At the r²SCAN level, Bi on Mg's site in rutile MgF2 in P42/mnm shows a distance between Bi and its nearest neighbor F in the 0 charge state of 2.27 angstrom, an off-centre displacement of the Bi atom at charge 0 of 0.01 angstrom, a distance between Bi and its nearest neighbor F in the -1 charge state of 2.27 angstrom, an off-centre displacement of the Bi atom at charge -1 of 0.05 angstrom, a distance between Bi and its nearest neighbor F in the -2 charge state of 2.30 angstrom and an off-centre displacement of the Bi atom at charge -2 of 0.85 angstrom. At the r²SCAN level, Bi on Ca's site in CaF2 in Fm-3m shows a distance between Bi and its nearest neighbor F in the -3 charge state of 2.40 angstrom and an off-centre displacement of the Bi atom at charge -3 of 0.90 angstrom.